DFT results

ωB97M-V/SMD//B3LYP-D4 gives Si–N bond cleavage in the silicon nitride cluster model Si(NH2)(OH)2-NHSiH3 by F⁻ with NH4⁺ in aqueous solution (explicit solvation by 3 extra waters, 1 molar etchant in preassociated form, associative channel) (remark: this method missed its lab check) a free energy of the pre-reaction complex with respect to the isolated reactants at 25 °C of 22.9 kJ/mol, a relative Gibbs energy of TS1 (Si-F formation, 25 °C, separated reactants taken as zero) of 38.1 kJ/mol, a Gibbs free energy of the first intermediate (adduct) relative to the separated reactants at 25 °C of 26.7 kJ/mol, a ΔG of TS2 vs. separated reactants (H transfer, 25 °C) of 42.8 kJ/mol, a Gibbs energy ΔG of the 2nd intermediate (addition complex) relative to the infinitely separated reactants at 25 °C of 16.9 kJ/mol and a relative Gibbs energy of TS3 (Si-N scission and H transfer, 25 °C, separated reactants = 0) of 24.0 kJ/mol.